Fe2CoSn3 (space group No. 65); DFT (PBEsol); polycrystalline P-wave velocity: 5.021 km s⁻¹; polycrystalline shear wave velocity: 2.674 km s⁻¹; Θ_D (elastic): 347.5 K
Fe3MnCo2 (space group Cmmm); DFT (PBEsol) (remark: doubtful); polycrystalline P-wave velocity: 6.592 km s⁻¹; polycrystalline shear wave velocity: 3.998 km s⁻¹; Θ_D (elastic): 603.9 K
MgTiRhIn (space group No. 216); PET-OMat-S+D3(BJ) (machine-learned potential); polycrystalline P-wave velocity: 5.041 km s⁻¹; polycrystalline shear wave velocity: 2.429 km s⁻¹; Θ_D (elastic): 321.1 K
Au2Ag2In (space group No. 12); DFT (PBEsol); polycrystalline P-wave velocity: 3.475 km s⁻¹; polycrystalline shear wave velocity: 1.458 km s⁻¹; Θ_D (elastic): 188.8 K
Al4P3As (space group No. 38); DFT (PBEsol); polycrystalline P-wave velocity: 7.220 km s⁻¹; polycrystalline shear wave velocity: 4.026 km s⁻¹; Θ_D (elastic): 483.6 K
MoWGe2Si2 (space group No. 65); DFT (PBEsol); polycrystalline P-wave velocity: 6.797 km s⁻¹; polycrystalline shear wave velocity: 4.282 km s⁻¹; Θ_D (elastic): 580.9 K
MgHfPtZn (space group No. 216); PET-OMat-S (machine-learned potential); polycrystalline P-wave velocity: 4.066 km s⁻¹; polycrystalline shear wave velocity: 2.028 km s⁻¹; Θ_D (elastic): 262.5 K
Sr4Sc4In3Ga (space group No. 107); DFT (PBEsol); polycrystalline P-wave velocity: 3.763 km s⁻¹; polycrystalline shear wave velocity: 2.065 km s⁻¹; Θ_D (elastic): 219.9 K
Mo6PtCu (space group Pm-3); EAM (force field); polycrystalline P-wave velocity: 5.706 km s⁻¹; polycrystalline shear wave velocity: 3.014 km s⁻¹; Θ_D (elastic): 400.4 K
Al4S2TeSe3 (space group P1); DFT (PBEsol); polycrystalline P-wave velocity: 3.896 km s⁻¹; polycrystalline shear wave velocity: 2.303 km s⁻¹; Θ_D (elastic): 260.1 K
HgGaAlTe3Se (space group No. 1); DFT (PBEsol); polycrystalline P-wave velocity: 3.026 km s⁻¹; polycrystalline shear wave velocity: 1.718 km s⁻¹; Θ_D (elastic): 183.0 K
Zn5SeS3Te (space group No. 8); r2SCAN meta-GGA; polycrystalline P-wave velocity: 4.809 km s⁻¹; polycrystalline shear wave velocity: 2.586 km s⁻¹; Θ_D (elastic): 307.7 K
RhCu3Ag (space group No. 8); DFT (PBEsol); polycrystalline P-wave velocity: 4.806 km s⁻¹; polycrystalline shear wave velocity: 2.174 km s⁻¹; Θ_D (elastic): 310.9 K
InGaAlP3 (space group Cm); DFT (PBEsol); polycrystalline P-wave velocity: 5.929 km s⁻¹; polycrystalline shear wave velocity: 3.318 km s⁻¹; Θ_D (elastic): 393.4 K
Ti6ZnGa (space group Pm-3); PET-OMAD-S (machine-learned potential); polycrystalline P-wave velocity: 5.802 km s⁻¹; polycrystalline shear wave velocity: 3.193 km s⁻¹; Θ_D (elastic): 425.1 K
Co2AlNi2 (space group No. 12); DFT (PBEsol); polycrystalline P-wave velocity: 6.323 km s⁻¹; polycrystalline shear wave velocity: 3.307 km s⁻¹; Θ_D (elastic): 497.6 K
VPtGa (space group F-43m); PET-OMAD-S (machine-learned potential); polycrystalline P-wave velocity: 4.739 km s⁻¹; polycrystalline shear wave velocity: 2.234 km s⁻¹; Θ_D (elastic): 294.2 K
Ti6SiAs (space group Pm-3); PET-MAD-S 1.6 (machine-learned potential); polycrystalline P-wave velocity: 5.958 km s⁻¹; polycrystalline shear wave velocity: 3.221 km s⁻¹; Θ_D (elastic): 429.7 K
Mo10AlSn (space group C2/m); DFT (PBEsol); polycrystalline P-wave velocity: 5.983 km s⁻¹; polycrystalline shear wave velocity: 2.873 km s⁻¹; Θ_D (elastic): 385.0 K
TiAuGa (space group No. 216); MACE-MPA-0 (machine-learned potential); polycrystalline P-wave velocity: 3.699 km s⁻¹; polycrystalline shear wave velocity: 1.294 km s⁻¹; Θ_D (elastic): 164.3 K
Na2Li2Ca4SbAsP2 (space group Pm); HSEsol; polycrystalline P-wave velocity: 4.985 km s⁻¹; polycrystalline shear wave velocity: 2.735 km s⁻¹; Θ_D (elastic): 307.0 K
Cu3AsSeS3 (space group No. 160); DFT (PBEsol); polycrystalline P-wave velocity: 4.822 km s⁻¹; polycrystalline shear wave velocity: 2.254 km s⁻¹; Θ_D (elastic): 285.2 K
InAlO3 (space group No. 221); SevenNet-l3i5 (machine-learned potential); polycrystalline P-wave velocity: 7.066 km s⁻¹; polycrystalline shear wave velocity: 3.738 km s⁻¹; Θ_D (elastic): 572.3 K
Sc6Se3TeO2 (space group C2/m); DFT (PBEsol); polycrystalline P-wave velocity: 5.601 km s⁻¹; polycrystalline shear wave velocity: 3.100 km s⁻¹; Θ_D (elastic): 396.7 K